First-principles data

Calculations on HfTeCl₂ (space group R3m) with PBEsol+D3(BJ)+SOC yield a formation energy of -1.08 eV per atom. Calculations on MoAlSiN (space group P6₃mc) with r²SCAN yield a formation energy of -0.03 eV per atom. Calculations on Pb₂RbCsBr₆ (space group Pmn2₁) with optB86b-vdW (remark: doubtful: it includes the strain energy of another functional's geometry) yield a formation energy of -1.57 eV per atom. With PBEsol, we obtain for BaCaAu2Bi2 (space group P-3m1) a formation energy of -0.74 eV per atom. Calculations on Al₂In₄NSb₅ (space group Pm) with PBEsol yield a formation energy of 0.05 eV per atom. With MACE-MPA-0 (machine-learned potential), we obtain for WNi3 (space group P63/mmc) a formation energy of -0.05 eV per atom. Calculations on InAg₅ (space group P6̄2m) with PBEsol yield a formation energy of -0.05 eV per atom. With PET-OMat-S (machine-learned potential), we obtain for Sr₇BaSi₁₆ (space group Pm) a formation energy of -0.31 eV per atom. Calculations on barium hexafluoroplumbate(IV) (BaPbF₆) (space group R3̄) with r²SCAN yield a formation energy of -2.97 eV per atom. Calculations on Ca3SiF2 (space group Cmcm) with PBEsol yield a formation energy of -2.15 eV per atom. Calculations on ZrTaGa (space group Imma) with HSE06 yield a formation energy of -0.37 eV per atom. With r²SCAN+D3(BJ)-ATM+SOC, we obtain for Sn₂MoZrS₈ (space group C2/m) a formation energy of -0.85 eV per atom. With PBEsol, we obtain for La2PdSn3 (space group Cm) a formation energy of -0.82 eV per atom. With RPA@r²SCAN, we obtain for MoNb₅ (space group Cmmm) a formation energy of -0.04 eV per atom. With r²SCAN, we obtain for GaNi₂IrB (space group P4/mmm) a formation energy of -0.18 eV per atom. With HSE06, we obtain for In₄SbPBi₂ (space group I4̄) a formation energy of -0.15 eV per atom. Calculations on L21 AlFe₂V with WC yield a formation energy of -0.47 eV per atom. Calculations on Zr₂HfSr₂O₈ (space group C2/m) with MACE-MPA-0 (machine-learned potential) yield a formation energy of -3.45 eV per atom. Calculations on ZnIn4As4S (space group R3m) with MS1 (remark: doubtful: it includes the strain energy of another functional's geometry) yield a formation energy of -0.31 eV per atom. With AM05, we obtain for GaZnCo₆Ge₄ (space group P6/mmm) (remark: doubtful: it includes the strain energy of another functional's geometry) a formation energy of -0.25 eV per atom. Calculations on YLiTe₂ (space group I4₁/amd) with mBEEF yield a formation energy of -1.44 eV per atom. Calculations on Cd₂ZnSe₃ (space group I2₁2₁2₁) with optPBE-vdW yield a formation energy of -0.53 eV per atom. With HSE06, we obtain for IrTiGe (space group F4̄3m) a formation energy of -0.76 eV per atom. Calculations on Ir₉TiHf₂ (space group P3̄m1) with rSCAN (remark: doubtful: it includes the strain energy of another functional's geometry) yield a formation energy of -0.85 eV per atom.